DFT results

InGaZnO$_4$ in a low-density amorphous state at 5.53 g/cm³, O atom (bonded to 1 In and 3 Zn; 3.85 Å from the defect) at interstitial H (charge +1; as a hydroxyl; nearest metals Ga at 2.4 Å, Ga at 2.5 Å, In at 2.7 Å, Ga at 2.8 Å and In at 3.5 Å); HSE06 on r2SCAN geometries (remark: such values missed their lab check; a learned potential made the glass); quadrupole coupling C_Q of ¹⁷O -2.55 MHz
RhAl (Pm-3m), free-standing 0.82 nm diameter [100] nanowire, 12 atoms per repeat, as Al6Rh6, 300 K, current along the wire; DFT-r2SCAN (remark: not checked against measurements); ballistic conductance (Fermi level shifted by -0.2 eV) 5.95 G₀; ballistic conductance (Fermi level shifted by -0.1 eV) 6.02 G₀; ballistic conductance (Fermi level shifted by +0.1 eV) 6.00 G₀; ballistic conductance (Fermi level shifted by +0.2 eV) 5.50 G₀
RuCpEt(CO)2 adsorbed on hydroxylated monoclinic HfO2(-111), with 2.3 terminal OH and 2.3 bridging OH per nm², intact molecule, surface coverage 0.76 nm^-2; r2SCAN+rVV10; net Bader charge on the adsorbate 0.02 e; vacuum level shift on adsorption -0.67 eV
gas-phase dissociative electron attachment e⁻ + SnCl3(StBu) → SnCl2(StBu)⁻ + Cl; PBE0-D3(BJ)//ωB97X-D3(BJ) (remark: not checked against measurements); thermochemical threshold energy at 0 K 0.08 eV
NiAl (CsCl structure) Σ3 (111)[1$\bar{1}$0] STGB containing Si substituted for Ni, with 1.76 solute atoms per square nanometre; RPBE (remark: not checked against measurements); segregation energy from the same sort of site in bulk NiAl (negative if bound) (most stable site) -1.17 eV
hydroxylated m-ZrO$_2$($\bar{1}$11) at a bridging OH coverage of 4.5 nm⁻², Zr atom (in C4H13N2OZr; bonded to 2 N and O, and to 2 O of the surface) of the adsorbed product of the step O-Zr(NMe2)3* + H2O → O-Zr(NMe2)2(OH)* + HNMe2 (earlier: Zr(NMe2)4 binds at O-H and loses NMe2 as HNMe2), areal coverage of 0.75 per square nanometer; PBEsol ΔSCF on r2SCAN+rVV10 geometries (remark: its lab check passed, but had no case like this; the product may have lower forms; less sure for a transition metal in a compound); core-level Zr 3d5/2 binding-energy shift (relative to the substrate's own line) -0.50 eV
amorphous Si$_3$N$_4$ film surface with NH$_2$ and NH site densities of 4.3 and 4.3 nm⁻², respectively, MoCl5 adsorbed on a full inhibitor layer of dichlorodimethylsilane (bound by SiMe2Cl2 + H* → SiC2H6Cl* + HCl; 2.6 per nm²), 1.16 nm² supercell, gas pressure 10 Pa; transition-state theory on rev-vdW-DF2//r2SCAN+rVV10 (remark: not checked against measurements; its electronic state is in doubt; one patch of a glass that a learned potential made; the slab has a lower form; with estimated vibrations); log10 of the equilibrium fractional coverage by the intact molecule, ignoring reactions (400 °C) -9.3
isolated C⁰–P⁰ atom pair, lowest electronic state found, interaction energy divided by the bare nuclear Coulomb repulsion; scalar-relativistic r2SCAN (remark: not checked against measurements); screening function (1.3 Å apart) -0.00271; screening function (1.4 Å apart) -0.00499
L12 Al3Li(111) roughened by a half-monolayer strip of its own atoms between two straight steps, step edges separated by terraces of approximately 14.7 Å, cell area in the surface plane 166 Å²; PBEsol + Boltzmann transport (remark: the same calculation in r2SCAN missed its lab check on pure metals); diffuseness 1 - p of electron scattering (share of drift momentum lost, 0 if specular) 0.747; added resistivity times thickness per surface of a thick film (averaged over current directions) 10.56 μΩ cm nm; added resistivity times thickness per surface of a thick film (current along [10-1], parallel to the steps) 9.94 μΩ cm nm; added resistivity times thickness per surface of a thick film (current along [1-21], across the steps) 11.16 μΩ cm nm
loss of one O atom from adsorbed HCOO to the Mo(321) surface, leaving HCO* and O*; optB88-vdW//rev-vdW-DF2 (remark: the same calculation in rev-vdW-DF2 missed its lab check); activation barrier from the adsorbed reactant 0.42 eV
Al at the symmetric [1$\bar{1}$00] tilt grain boundary with (11$\bar{2}$4) boundary plane in hcp Ru, minimum-energy interstitial configuration, one solute per 0.65 nm²; DFT-r2SCAN (remark: this method missed its lab check); segregation energy from a substitutional site in bulk Ru (negative if bound) -0.07 eV
α-cristobalite SiO2(101) with 4.9 single silanols per nm², surface O atom (bonded to H and Si, and to Hf of the adsorbate; level with the adsorbate-free surface's top heavy atom) beside the adsorbed product of the step O-Hf(NEt2)3* + NH3 → O-Hf(NH2)(NEt2)2* + HNEt2 (earlier: Hf(NEt2)4 binds at O-H and loses NEt2 as HNEt2), coverage 0.61 per nm²; r2SCAN+rVV10 (remark: the product may have lower forms); bond length O-H 0.97 Å; bond length O-Si 1.65 Å; bond length O-Hf (to the adsorbate) 2.51 Å
H-terminated Si(001)-(2×1) under +3.0% in-plane strain, reaction Ge (second layer) + Si (top layer) → Ge (top layer) + Si (second layer) (direct exchange between the top two layers; the two bonded atoms swap places directly, with no adatom or vacancy to help), surface supercell of 2.51 nm²; r2SCAN+rVV10 (remark: not checked against measurements); activation barrier 3.64 eV; reverse barrier 3.51 eV
gas-phase reaction Mn(SiH3)(CO)5 → Mn(CO)5 + SiH3; a collision-limit estimate on ωB97M(2)//PBE0-D3(BJ) (remark: not checked against measurements); log10 of an upper bound on the high-pressure rate constant in s⁻¹ (200 °C) -13.8; log10 of an upper bound on the high-pressure rate constant in s⁻¹ (300 °C) -8.3; log10 of an upper bound on the high-pressure rate constant in s⁻¹ (400 °C) -4.4
clean Cu(100) surface, reaction SiMe3(NMe2) → C5H14NSi* + H* (by C-H scission; SiMe3(NMe2) = (dimethylamino)trimethylsilane), 1.01 nm² supercell, gas pressure 10 Pa; transition-state theory on r2SCAN+rVV10 (remark: this method missed its lab check on sticking probabilities; assumes that the H is carried off); log10 of the net rate per site in s⁻¹, ignoring competing reactions (150 °C) -1.1; log10 of the net rate per site in s⁻¹, ignoring competing reactions (250 °C) -1.2; log10 of the net rate per site in s⁻¹, ignoring competing reactions (350 °C) -1.2; log10 of the net rate per site in s⁻¹, ignoring competing reactions (450 °C) -1.2
V_O with added S near the a-SiO$_2$/a-InGaZnO$_4$ interface (model 2), z = 6.6 Å into amorphous InGaZnO$_4$, with z = 0 at interface 1; HISS (remark: one site in one model; a metastable level in HSE06; the same calculation in HSE06 missed its lab check); transition level above valence band of amorphous InGaZnO4 (+1/0) 1.05 eV
loss of one F atom from adsorbed CF$_2$ to the Ir(211) surface, leaving CF* and F*; rev-vdW-DF2 (remark: not checked against measurements); reaction energy (each species adsorbed separately) -0.61 eV
β-Ga$_2$O$_3$, substitutional Ge on the Ga site paired with substitutional N on the O site, charge 0, on the Ga site with 4 O at 1.84 to 1.87 Å and the O site with 4 Ga at 1.87 to 2.07 Å, atom: Ge with 1 N at 1.79 Å and 3 O at 1.79 to 1.80 Å, part of the defect; HSE06 ΔSCF on r2SCAN geometries (remark: such values missed their lab check); core-level Ge 2p binding-energy shift (relative to Ge on Ga's site at charge +1) -0.95 eV
4H-SiC (P63mc), interstitial B, net spin 1 μB at charge 0 and 0 μB at charge -1; DFT-HSE06 (remark: one charge is never the lowest (negative U); such values missed their lab check); emission width at 0 K (hole capture at charge -1) 0.39 eV
Si, Co substitutional, total magnetization (μB): 2 for q = -1, 3 for q = -2; DFT-r2SCAN (remark: one charge would lose its carrier to a band; such energies were too low in their lab check); vertical emission energy if radiative (hole capture at charge -2) 0.76 eV
V_O defect in a stack of a-HfO$_2$ sandwiched between Ru(0001) electrodes, site in the amorphous HfO$_2$ film with 3 Hf bonds, 3.3 Å from the electrode's outermost plane at interface 2, 10.5×10¹³ cm⁻²; LAK (remark: one site in one model); number of Bader electrons that the electrode gains from the defect 0.98
amorphous SiBCN with 8% H (modelled as Si28B24N54C8H10), one HF molecule, at one cell's bottleneck, centred 2.46 Å from the nearest atom of the undisturbed glass, closest contact H to C 1.97 Å, at the transition state; r2SCAN+rVV10 (remark: the glass is a bond-switching model; for the intact gas, which may also react with the glass; the gas reacts beyond the saddle); harmonic wavenumber of the guest with the glass held still (highest mode) 3330 cm-1; harmonic wavenumber of the guest with the glass held still (2nd highest mode) 720 cm-1; harmonic wavenumber of the guest with the glass held still (3rd highest mode) 650 cm-1; harmonic wavenumber of the guest with the glass held still (4th highest mode) 210 cm-1; harmonic wavenumber of the guest with the glass held still (5th highest mode) 120 cm-1
gas-phase reaction SiI3 → SiI2 + I; a collision-limit estimate on ωB97M(2)//PBE0-D3(BJ) (remark: not checked against measurements); log10 of an upper bound on the high-pressure rate constant in s⁻¹ (200 °C) 0.4; log10 of an upper bound on the high-pressure rate constant in s⁻¹ (300 °C) 3.2; log10 of an upper bound on the high-pressure rate constant in s⁻¹ (400 °C) 5.2
tetragonal perovskite BaTiO$_3$, substitutional As on the Ti site; DFT-HSE06 (remark: the perfect host is probably unstable at 0 K); distance from the As atom to its nearest neighbour, O (charge +1) 1.75 Å; displacement of the As atom from the lattice site (charge +1) 0.12 Å; distance from the As atom to its nearest neighbour, O (charge -1) 1.81 Å; displacement of the As atom from the lattice site (charge -1) 0.26 Å